Calculated properties

formula  symmetry  system  functional  remark  result
Ag2HgSnS2Se2  P1  P1 order with 50% unlike pairs  GGA-PBEsol  -  density of states within about 0.4 eV of the Fermi level 0.198 states/eV per atom; energy relative to the C2 order 41.80 meV/atom
Ni3B  I-42m  -  SOGGA  -  density of states within about 0.4 eV of the Fermi level 0.836 states/eV per atom
Fe5CoRh2  P4/mmm  -  HSE  -  density of states within about 0.4 eV of the Fermi level 0.197 states/eV per atom; spin polarisation near the Fermi level -3.06 %; largest spin moment on one atom 3.369 μB
Cd3SnPb2As3Sb3  Cm  -  GGA-PBEsol  -  density of states within about 0.4 eV of the Fermi level 0.175 states/eV per atom; shear modulus (Hill average) 14.20 GPa; Young's modulus (Hill average) 38.34 GPa; Poisson's ratio (Hill average) 0.350; longitudinal speed of sound in a polycrystal 3.111 km/s; transverse speed of sound in a polycrystal 1.493 km/s
FeCo6Pt7  C2/m  -  GGA-PBEsol  -  density of states within about 0.4 eV of the Fermi level 1.131 states/eV per atom; spin polarisation near the Fermi level -51.89 %; largest spin moment on one atom 2.914 μB
Zr8SiC3  R-3m  -  MS2  -  density of states within about 0.4 eV of the Fermi level 0.520 states/eV per atom
Ta11W  Cmmm  -  BEEF-vdW  -  density of states within about 0.4 eV of the Fermi level 1.234 states/eV per atom
Na2LiFeH6  P-3m1  parallel magnetic moments  MS-PBEl  -  density of states within about 0.4 eV of the Fermi level 0.271 states/eV per atom; spin polarisation near the Fermi level -100 %; largest spin moment on one atom 1.089 μB
Zr3HfSe2Te6  P2/m  -2.4% equibiaxial strain in (010)  HSE  -  density of states within about 0.4 eV of the Fermi level 0.128 states/eV per atom
Au2CdGeTe4  Amm2  -  GGA-PBEsol  -  density of states within about 0.4 eV of the Fermi level 0.412 states/eV per atom; energy relative to the I-42m order 35.07 meV/atom
AuAgGe4P4  P2/c  -  r²SCAN  -  density of states within about 0.4 eV of the Fermi level 0.283 states/eV per atom
VFeCu4  Cmmm  -  r²SCAN  doubtful  density of states within about 0.4 eV of the Fermi level 0.565 states/eV per atom; shear modulus (Hill average) 54.05 GPa; Young's modulus (Hill average) 144.2 GPa; highest zone-centre vibration of the computed cell 274.6 cm⁻¹; largest spin moment on one atom 2.655 μB; Poisson's ratio (Hill average) 0.334
TaNb6WC4  P3m1  under 8 GPa pressure  r²SCAN+SOC  -  density of states within about 0.4 eV of the Fermi level 0.373 states/eV per atom
Zr2FeSi3  P63/mmc  -  revTPSS  -  density of states within about 0.4 eV of the Fermi level 0.669 states/eV per atom
Y6NbSe12  R-3  -3% equibiaxial strain in (0001)  HSE  -  density of states within about 0.4 eV of the Fermi level 0.326 states/eV per atom
TiNi3Ge2  P63/mmc  uniaxial strain ε = -1.6% along [0001]  TM  -  density of states within about 0.4 eV of the Fermi level 0.694 states/eV per atom
α-Ti3C2Si  -  under 6 GPa pressure  DFT-LDA  -  density of states within about 0.4 eV of the Fermi level 0.306 states/eV per atom
MnRh2Al4  P4/mmm  -  GGA-PBEsol  -  density of states within about 0.4 eV of the Fermi level 0.507 states/eV per atom; shear modulus (Hill average) 70.59 GPa; Young's modulus (Hill average) 184.5 GPa; elastic constant C11 283.4 GPa; elastic constant C12 69.99 GPa; elastic constant C13 123.9 GPa
Lu2Ge2Te7  C2/m  -  r²SCAN-L  -  density of states within about 0.4 eV of the Fermi level 0.370 states/eV per atom
Zr8Cu2AsP  P4/m  under 5 GPa pressure  OFR2  -  density of states within about 0.4 eV of the Fermi level 0.856 states/eV per atom
Zr4ZnCdO  P-1  -  r²SCAN  -  density of states within about 0.4 eV of the Fermi level 0.733 states/eV per atom
AlBNSb  P3m1  under 2 GPa pressure  r²SCAN  -  density of states within about 0.4 eV of the Fermi level 0.145 states/eV per atom
Mn2Co3Zn  P-3m1  -  SOGGA  -  density of states within about 0.4 eV of the Fermi level 0.990 states/eV per atom; spin polarisation near the Fermi level 56.46 %; largest spin moment on one atom 2.502 μB
GaAlNSb  Cm  Cm-ordered, unlike-pair fraction 50%  HSE  doubtful: a label or description may not fit the structure that was computed  density of states within about 0.4 eV of the Fermi level 0.138 states/eV per atom